Calculations on a Cd-for-Ga substitution ($\mathrm{Cd_{Ga}}$) in Sc$_2$InGaO$_6$ in #146 (1 in 4) with PBEsol yield a net magnetic moment of the simulation cell (spin only) of 1 Bohr magnetons and a maximum local spin moment of 0.108 Bohr magnetons.
With PBE, we obtain for an atomically thin sheet of AlBN$_2$ a calculated electronic band gap of 3.3 eV.
Calculations on a (1 1 0)-oriented LiAsSe$_2$ surface in #12 (21.6 Å film) with HSE06@PBE (remark: doubtful: the cells may differ in a second way, such as a distortion that only some of them made, so their differences needn't come from the stated change) yield an electron affinity χ of 4.6 eV.
Calculations on a (1 0 0)-oriented Sc$_3$Ga$_2$N$_5$ surface in #12 (18.0 Å film) with PBEsol yield a ⟨d$_{NN}$⟩ of 2.088 Å, a geometric slab thickness excluding atomic radii of 16.90 Å and a minimum distance between any two atoms of 1.885 Å.
With revTPSS, we obtain for the neutral S vacancy ($\mathrm{V_{S}}$) in a sheet of MoS$_2$ (under +1.2% of biaxial strain in its plane, 36-atom cell) an electron affinity χ of 4.8 eV.
With PBEsol, we obtain for a C-for-N substitution ($\mathrm{C_{N}}$) (site 3 of 3) in InGa$_3$Al$_2$N$_6$ in #115 (16.7% C) an a-axis lattice constant of 3.188 Å, a unit-cell edge length c of 14.10 Å, an average of the 4 shortest interatomic distances from the doping site of 2.026 Å and a relative change in volume per atom of 2.300 %.
Calculations on Cu$_2$SnBi in #187 with PET-OMat-S (machine-learned potential) yield a lowest zone-centre optic mode frequency (negative when imaginary) of 80.20 cm^-1.
With PBEsol, we obtain for Ga2CO in R3m a DOS near E$_F$ (about ±0.2 eV) of 0.126 states/eV per atom, a Hill shear modulus of 59.01 GPa, a VRH Young's modulus of 155.7 GPa, an elastic stiffness c11 of 255.2 GPa, an elastic stiffness c12 of 136.4 GPa and an elastic stiffness c13 of 70.50 GPa.
Calculations on a sheet of HfSnS2Se2 in P2/m (4 layers) with PBE+D3(BJ) yield a ⟨d$_{NN}$⟩ of 2.600 Å, a thickness between the outermost atoms of 21.37 Å and a mean layer spacing of 6.025 Å.
Calculations on CaAl$_2$Ge$_2$ in #164 with revPBE+D3(BJ) (remark: doubtful: it includes the strain energy of another functional's geometry) yield a formation enthalpy of -0.4 eV per atom.
Calculations on the (10-10) surface of δ′-NbN in P63/mmc (10.2 Å film) with PBE (remark: doubtful: it includes the strain energy of another functional's geometry) yield a γ$_{surf}$ of 2.2 J/m^2.
With PBEsol, we obtain for a neutral native La interstitial ($\mathrm{La_{i}}$) in La$_2$MnSb$_4$ in #115 (28-atom cell) a DOS near E$_F$ (about ±0.4 eV) of 0.522 states/eV per atom, a net magnetic moment of the simulation cell (spin only) of 0.001 Bohr magnetons and a maximum local spin moment of 3.226 Bohr magnetons.
With PBEsol, we obtain for a (11$\bar{2}$0)-oriented hcp Y surface (3.6 Å film) a DOS near E$_F$ (about ±0.2 eV) of 3.298 states/eV per atom.
Calculations on a (0001)-oriented α-quartz GeO$_2$ surface in #152 (9.5 Å film) with PBEsol yield a ⟨d$_{NN}$⟩ of 1.744 Å, a geometric slab thickness excluding atomic radii of 7.098 Å and a minimum distance between any two atoms of 1.736 Å.
With PBE, we obtain for the (100) surface of TiCoSi in Pnma (6.1 Å film) a calculated electronic band gap of 0.0 eV.
With r2SCAN+D3(BJ), we obtain for Ga$_6$As$_5$Sb in #146 (remark: doubtful: it includes the strain energy of another functional's geometry) a formation enthalpy of -0.4 eV per atom.
With PBE+D3, we obtain for Sb$_2$OTe$_2$ in #12 an atomic volume of 29 A^3/atom.
Calculations on a (0 1 0)-oriented MoP$_2$ surface in #36 (22.3 Å film) with r2SCAN+rVV10 yield a DOS near E$_F$ (about ±0.2 eV) of 0.198 states/eV per atom.
Calculations on a (0 1 0)-oriented HfTa$_3$ surface in #65 (7.1 Å film) with PBEsol yield a DOS near E$_F$ (about ±0.2 eV) of 1.577 states/eV per atom.
With PBE+D3(BJ), we obtain for a (1 1 0)-oriented Al$_3$PN$_2$ surface in #36 (5.0 Å film) (remark: doubtful: it includes the strain energy of another functional's geometry) a γ$_{surf}$ of 1.6 J/m^2.
Calculations on a (1 1 1)-oriented surface of cuprite (Cu$_2$O) (4.8 Å film) with LDA yield a γ$_{surf}$ of 1.1 J/m^2.
With PBE0@PBE, we obtain for a sheet of SnPb3O4 in I4mm (1 layer) a calculated electronic band gap of 4.0 eV.
Calculations on In$_2$GaAlN$_4$ in #156 with HSE06@PBE yield a calculated widest DOS gap near the Fermi level E$_F$ of 1.569 eV and a calculated energy gap between occupied and unoccupied states of 1.569 eV.
With LDA, we obtain for a thin film exposing the (110) face of TiFe (about 12 Å thick, with Cr for the outermost Fe) a DOS near E$_F$ (about ±0.2 eV) of 0.873 states/eV per atom.
With PET-OMAD-S (machine-learned potential), we obtain for a (11$\bar{2}$0)-oriented ScAgS$_2$ surface in #160 (5.5 Å film) a γ$_{surf}$ of 0.6 J/m^2.
Calculations on Al$_3$Ga$_3$AsP$_5$ in #8 with PBEsol yield an atomic volume of 21 A^3/atom.
With PBEsol, we obtain for a (1 0 1)-oriented surface of cooperite (PtS) (9.0 Å film) an ionisation energy of 5.4 eV.
Calculations on a (1 0 0)-oriented Cd$_2$ZnTe$_3$ surface in #119 (9.0 Å film) with HSE06 yield a calculated electronic band gap of 2.3 eV.
Calculations on a (10$\bar{1}$0)-oriented NiAs-type VP surface in #194 (10.7 Å film) with PBE yield a work function φ of 4.7 eV.
Calculations on a neutral Bi vacancy in a sheet of LaBiI6 (32-atom cell) with PBE yield an electron affinity χ of 5.5 eV.
Calculations on NiAg$_2$Al$_5$ in #25 with EAM (force field) (remark: doubtful: it relaxed to a cell whose proportions differ from the given one's by over 8%) yield an incompressibility of 105 GPa.
With PBEsol, we obtain for a (1 1 0)-oriented YSc$_2$N$_3$ surface in #139 (4.6 Å film) an electron affinity χ of 2.7 eV.